Formula, Space group, Case, Functional, Remark, Result
rock-salt VN, Fm-3m, dilute Cu solute, r2SCAN meta-GGA, it replaces V; with a chemical potential of -1.42 eV for the replaced atom, heat of solution from its element 2.17 eV
orthorhombic ordered TiGe1.5Si0.5, "Pmma, no. 51", dilute B on the Si site, r2SCAN meta-GGA, with a chemical potential of -0.27 eV for the replaced atom, heat of solution from its element 1.06 eV
Hf2PdSb3, P-4m2, dilute Mn solute, r2SCAN meta-GGA, it replaces Pd; with a chemical potential of -1.09 eV for the replaced atom, heat of solution from its element -0.17 eV
cubic Ti3TaN4, "Pm-3m, no. 221", Sb as a dilute alloying solute, r2SCAN meta-GGA, it replaces Ta; with a chemical potential of -1.56 eV for the replaced atom, heat of solution from its element 5.28 eV
BaMg2Ge2, I4/mmm, dilute As solute, r2SCAN meta-GGA, it replaces Ge; with a chemical potential of -0.59 eV for the replaced atom, heat of solution from its element -1.46 eV
tetragonal CaCo2Ge2, "I4/mmm, no. 139", dilute B on the Ge site, r2SCAN meta-GGA, with a chemical potential of -0.48 eV for the replaced atom, heat of solution from its element 0.18 eV
D024 ZrPd3, -, Sb as a dilute alloying solute, r2SCAN meta-GGA, it replaces Zr; with a chemical potential of -2.91 eV for the replaced atom, heat of solution from its element -0.91 eV
hexagonal TaSi2, -, Ge as a dilute alloying solute, r2SCAN meta-GGA, it replaces Si; with a chemical potential of -0.22 eV for the replaced atom, heat of solution from its element 0.29 eV
Nb2PdS6, C2/m, dilute Cu solute, r²SCAN+rVV10, it replaces Pd; with a chemical potential of -0.91 eV for the replaced atom, heat of solution from its element 0.07 eV
orthorhombic Nb2C, "Pnma, no. 62", Al as a dilute alloying solute, r2SCAN meta-GGA, it replaces Nb; with a chemical potential of -0.29 eV for the replaced atom, heat of solution from its element 1.25 eV
tetragonal Co2B, "I4/mcm, no. 140", Fe as a dilute alloying solute, r2SCAN meta-GGA, it replaces Co; with a chemical potential of 0.0 eV for the replaced atom, heat of solution from its element -0.13 eV
CrB-type NiB, -, Te as a dilute alloying solute, r2SCAN meta-GGA, it replaces B; with a chemical potential of 0.0 eV for the replaced atom, heat of solution from its element 7.25 eV
tetragonal Pd4S, "P-42_1c, no. 114", Si as a dilute alloying solute, r2SCAN meta-GGA, it replaces S; with a chemical potential of -1.09 eV for the replaced atom, heat of solution from its element -2.25 eV
orthorhombic CaIrO3, "Cmcm, no. 63", Ge as a dilute alloying solute, r2SCAN meta-GGA, it replaces Ir; with a chemical potential of -0.12 eV for the replaced atom, heat of solution from its element -2.79 eV
hexagonal NbCrGe, "P-62m, no. 189", dilute B on the Ge site, r2SCAN meta-GGA, with a chemical potential of -0.04 eV for the replaced atom, heat of solution from its element -0.39 eV
orthorhombic Ti4BN2, "Cmcm, no. 63", dilute O on the N site, r2SCAN meta-GGA, with a chemical potential of -3.64 eV for the replaced atom, heat of solution from its element -5.22 eV
tetragonal SrIn4, "I4/mmm, no. 139", Al as a dilute alloying solute, r2SCAN meta-GGA, it replaces In; with a chemical potential of -0.09 eV for the replaced atom, heat of solution from its element 0.16 eV
monoclinic ordered TiGe0.5Si0.5, "P2_1/m, no. 11", Au as a dilute alloying solute, r2SCAN meta-GGA, it replaces Ge; with a chemical potential of 0.0 eV for the replaced atom, heat of solution from its element 0.99 eV
cubic SiP2, -, Ru as a dilute alloying solute, r2SCAN meta-GGA, it replaces Si; with a chemical potential of -0.43 eV for the replaced atom, heat of solution from its element -1.90 eV
FeB-type TiSi, "Pnma, no. 62", Ir as a dilute alloying solute, r2SCAN meta-GGA, it replaces Si; with a chemical potential of -0.59 eV for the replaced atom, heat of solution from its element 0.11 eV
WRu3, P-6m2, dilute As solute, r2SCAN meta-GGA, it replaces W; with a chemical potential of 0.0 eV for the replaced atom, heat of solution from its element 0.02 eV
A15 Nb3Al, -, Si as a dilute alloying solute, r2SCAN meta-GGA, it replaces Al; with a chemical potential of -1.05 eV for the replaced atom, heat of solution from its element -1.79 eV
C49 HfSi2, -, P as a dilute alloying solute, r2SCAN meta-GGA, it replaces Si; with a chemical potential of 0.0 eV for the replaced atom, heat of solution from its element 0.02 eV
Cu, -, Ba as a dilute alloying solute, r2SCAN meta-GGA, it replaces Cu, heat of solution from its element 4.22 eV; heat of solution at saturation 4.37 eV; change of volume 24.3 Å³ per solute atom; strongest binding with a neighbouring vacancy 1.81 eV
delta-WN, "P-6m2, no. 187", Ge as a dilute alloying solute, r2SCAN meta-GGA, it replaces W; with a chemical potential of 0.0 eV for the replaced atom, heat of solution from its element 1.28 eV
lautite (CuAsS), Pnma, dilute Sn solute, r2SCAN meta-GGA, it replaces As; with a chemical potential of -0.06 eV for the replaced atom, heat of solution from its element -0.15 eV
B2 RuSi, -, Pt as a dilute alloying solute, r2SCAN meta-GGA, it replaces Ru; with a chemical potential of -0.78 eV for the replaced atom, heat of solution from its element 0.81 eV
rock-salt ScSe, Fm-3m, dilute Mn solute, r2SCAN meta-GGA, it replaces Se; with a chemical potential of -3.57 eV for the replaced atom, heat of solution from its element 0.43 eV
tetragonal Nb5Se4, "I4/m, no. 87", Mn as a dilute alloying solute, r2SCAN meta-GGA, it replaces Nb; with a chemical potential of -0.05 eV for the replaced atom, heat of solution from its element 0.36 eV
rutile RuO2, -, dilute Ta on the Ru site, r2SCAN meta-GGA, with a chemical potential of -1.38 eV for the replaced atom, heat of solution from its element -7.47 eV
tetragonal ThRu2Si2, "I4/mmm, no. 139", dilute B on the Si site, r2SCAN meta-GGA, with a chemical potential of -1.94 eV for the replaced atom, heat of solution from its element -0.45 eV
rhombohedral PtTe, "R-3m, no. 166", Si as a dilute alloying solute, r²SCAN+rVV10, it replaces Te; with a chemical potential of -0.73 eV for the replaced atom, heat of solution from its element -0.63 eV